First-principles data

At the PBEsol level, BeHgGe2As4 (I-42m) shows a lowest q = 0 optical phonon frequency ν_opt (minus sign if imaginary) of 48.46 cm-1.